DFT results

## gas-phase dissociative electron attachment e⁻ + AsH2(OtBu) → AsH2⁻ + OtBu
PBE0-D3(BJ)//ωB97X-D3(BJ) results
remark: not checked against measurements
reaction threshold energy from thermochemistry at 0 K: 1.50 eV